Calculated properties

calcium ferrite-type CaAl2O4 (Pnma)
functional: r²SCAN+D3(BJ)
min. optical phonon freq. at Γ (imag. as negative): 150.5 cm⁻¹
relative permittivity ε_r (electronic contribution, averaged over directions): 3.333
n_avg (long-wavelength limit, mean over directions): 1.825
measured: CaAl2O4 (P21/c): refractive index = 1.643 (at 589 nm)

trigonal Zr2Se (P-3m1, No. 164)
functional: HSE12s
min. optical phonon freq. at Γ (imag. as negative): 137.7 cm⁻¹

AlB3PAs3 (Pm)
functional: PBEsol
min. optical phonon freq. at Γ (imag. as negative): 51.02 cm⁻¹

orthorhombic VWP2 (Pmc21, No. 26)
functional: PET-MAD-S 1.6 (machine-learned potential)
min. optical phonon freq. at Γ (imag. as negative): 132.3 cm⁻¹

tetragonal HfTi2InC (P4/mmm, No. 123)
functional: SOGGA
min. optical phonon freq. at Γ (imag. as negative): 121.8 cm⁻¹

monoclinic CuAg3In2 (P2/m, No. 10)
functional: PBEsol
remark: doubtful: it relaxed to a cell whose proportions differ from the given one's by over 8%
min. optical phonon freq. at Γ (imag. as negative): 61.90 cm⁻¹
λ: 0.387
electron mean free path at room temperature: 13.42 nm

monoclinic InGaNAs (Pm, No. 6)
functional: r²SCAN
min. optical phonon freq. at Γ (imag. as negative): 45.45 cm⁻¹

orthorhombic HfSe2 (Pca21, No. 29)
functional: PBEsol0
min. optical phonon freq. at Γ (imag. as negative): 60.79 cm⁻¹

rhombohedral Na2TiTeO6 (R3, No. 146), -1.6% biaxial strain in the (0001) plane
functional: MACE-MPA-0 (machine-learned potential)
min. optical phonon freq. at Γ (imag. as negative): 142.3 cm⁻¹

cubic ScRhNiCd (F-43m, No. 216)
functional: HSE06
min. optical phonon freq. at Γ (imag. as negative): 146.3 cm⁻¹

orthorhombic TiCu4Al (Cmmm, No. 65)
functional: PBEsol
min. optical phonon freq. at Γ (imag. as negative): 22.15 cm⁻¹

rhombohedral Cs2K2ZnAs2 (R-3m, No. 166)
functional: r²SCAN
min. optical phonon freq. at Γ (imag. as negative): 34.88 cm⁻¹

orthorhombic W3Nb (Pmm2, No. 25)
functional: SevenNet-0 (machine-learned potential)
min. optical phonon freq. at Γ (imag. as negative): 65.63 cm⁻¹

monoclinic Cu2HgSiSeS2Te (Cm, No. 8), -1% uniaxial strain along [100]
functional: r²SCAN
min. optical phonon freq. at Γ (imag. as negative): 20.33 cm⁻¹

hexagonal MoNi2 (P6/mmm, No. 191)
functional: PBEsol
min. optical phonon freq. at Γ (imag. as negative): 105.1 cm⁻¹

tetragonal SrRuCuSi2 (I-4m2, No. 119)
functional: PBEsol
min. optical phonon freq. at Γ (imag. as negative): 145.5 cm⁻¹
phonon-limited basal-plane resistivity at room temperature: 26.14 μΩ-cm
c-axis resistivity due to electron-phonon scattering at room temperature: 42.45 μΩ-cm
λ: 0.435
electron mean free path at room temperature: 4.593 nm

rhombohedral CsRb2LaI6 (R3, No. 146)
functional: r²SCAN
min. optical phonon freq. at Γ (imag. as negative): 22.17 cm⁻¹
relative permittivity ε_r (electronic contribution, averaged over directions): 2.801
n_avg (long-wavelength limit, mean over directions): 1.673
birefringence (n_e − n_o): 0.000

ZnTeO4 (P2/c), at 12 GPa
functional: r²SCAN
min. optical phonon freq. at Γ (imag. as negative): 143.2 cm⁻¹

orthorhombic NbSi2 (Cmcm, No. 63), -1.2% biaxial strain in the (001) plane
functional: HSE06
min. optical phonon freq. at Γ (imag. as negative): 86.94 cm⁻¹

trigonal Ge2SnS2Se (P3m1, No. 156)
functional: r²SCAN
remark: doubtful: it relaxed to a cell whose proportions differ from the given one's by over 8%
min. optical phonon freq. at Γ (imag. as negative): 45.13 cm⁻¹
relative permittivity ε_r (electronic contribution, averaged over directions): 16.63
n_avg (long-wavelength limit, mean over directions): 4.078

hexagonal ZnS, -2.4% uniaxial strain along [11-20]
functional: PBEsol
min. optical phonon freq. at Γ (imag. as negative): 69.27 cm⁻¹
directionally averaged lattice thermal conductivity κ_L at room temperature: 40.65 W/(m·K)
lattice contribution to the thermal conductivity normal to the c axis at room temperature: 40.30 W/(m·K)
κ_L along the c axis at room temperature: 41.35 W/(m·K)
average lattice thermal conductivity of the isotopically pure crystal at room temperature: 46.47 W/(m·K)
measured: unstrained ZnS (phase not stated): thermal conductivity = 0.26 W/(cm K) (300 K); unstrained ZnS (wurtzite, P63mc): thermal conductivity = 27 W/(m K) (in the basal plane); unstrained ZnS (zincblende, F-43m): thermal conductivity = 0.26 W/(cm K), or 26 W/(m K) (300 K)

tetragonal MgCoGe (P4/nmm, No. 129), +1.5% biaxial strain in the (001) plane, other dimensions held
functional: PBEsol
min. optical phonon freq. at Γ (imag. as negative): 138.6 cm⁻¹

B2 NiMn (Pm-3m, No. 221), +4.5% uniaxial strain along [001], other dimensions held
functional: BLYP
min. optical phonon freq. at Γ (imag. as negative): 186.4 cm⁻¹

AuNi3 (Pm-3m)
functional: MACE-MPA-0 (machine-learned potential)
min. optical phonon freq. at Γ (imag. as negative): 121.8 cm⁻¹